DFT results

## wurtzite LiI
DFT-r2SCAN results
relative total energy ΔE of the NaCl-type polymorph: 23 meV per atom

## MgPo (F-43m)
DFT-r2SCAN results
relative total energy ΔE of the NaCl-type polymorph: 72 meV per atom

## zincblende PdH
r2SCAN+rVV10 results
relative total energy ΔE of the NaCl-type polymorph: 38 meV per atom

## FeN (F$\bar{4}$3m, No. 216)
DFT-r2SCAN results
relative total energy ΔE of the NaCl-type polymorph: 226 meV per atom